Crystal & Space group & Theory & Result & experiment \\
\hline
triclinic SrSiO₃ & P1̄, triclinic & r²SCAN+rVV10 & ρ_calc 3.89 g/cm^3; energy above the lowest-energy combination of other phases 10 meV per atom; atomization energy per atom 6.34 eV/atom & SrSiO3 (monoclinic, C2/c): density 3.65 g/cm³ \\
Chevrel-phase Mo₆NaSe₈ & - & DFT (LDA) & heat of formation -0.6 eV/atom & - \\